Rb2Gd4Cu4S9 (C2/m), at 300 K
functional: r2SCAN
frequency at which the normalised accumulated lattice thermal conductivity reaches 50%: 34 cm^-1
frequency at which the normalised accumulated lattice thermal conductivity reaches 90%: 98 cm^-1

Sr2ScAlS5 (Cmc21)
functional: r2SCAN
remark: signs depend on the cell's orientation
lattice contribution to the linear electro-optic coefficient r42: -0.51 pm/V
lattice contribution to the linear electro-optic coefficient r23: -0.50 pm/V
lattice contribution to the linear electro-optic coefficient r13: 0.26 pm/V
lattice contribution to the linear electro-optic coefficient r51: 0.17 pm/V
lattice contribution to the linear electro-optic coefficient r33: -0.29 pm/V

Cu3Si (Pm-3m)
functional: r2SCAN
dω_max/dP: 4.3 cm-1/GPa
mode Grüneisen parameter γ(ω_max): 2.49
γ_min for phonon modes with ω ≥ 50 cm-1: 2.04
bulk modulus of elasticity: 164 GPa

hexagonal K2GeF6 (P6_3mc)
functional: r2SCAN
remark: signs depend on the cell's orientation
piezoelectric strain coefficient d15: 2.3 pC/N
piezoelectric strain coefficient d31: 1.2 pC/N
piezoelectric strain coefficient d33: 1.7 pC/N

monoclinic InSb2S4Cl (C2/m), valence-band holes
functional: r2SCAN+SOC
Seebeck coefficient α for a doping density of 1e+18/cm³ at 300 K: 585 uV/K
Seebeck coefficient α for a doping density of 1e+19/cm³ at 300 K: 388 uV/K
Seebeck coefficient α for a doping density of 1e+20/cm³ at 300 K: 204 uV/K
Seebeck coefficient α for a doping density of 1e+21/cm³ at 300 K: 75 uV/K

orthorhombic Sr2MgZrS5 (Cmc2_1)
functional: r2SCAN
highest LO frequency of the IR-active modes: 433 cm^-1

HfMoAs (P-62m)
functional: r2SCAN
rms Fermi velocity: 0.32 ×10⁶ m/s
ħω_ln: 17 meV
root-mean-square phonon energy ħω_2 weighted by electron–phonon coupling: 20 meV
electron-phonon coupling constant λ times mean square phonon energy: 140 meV²
phonon energy at which the cumulative electron-phonon coupling λ(ω) reaches half its total: 19 meV
phonon cutoff energy: 42 meV

orthorhombic CdGaON (Pca2_1)
functional: HSE06
electronic contribution to the dielectric constant: 4.93
refractive index n: 2.22
linear birefringence: 0.012
electronic zero-frequency reflectivity R(0): 0.143
α_e: 7.26 Å³ per formula unit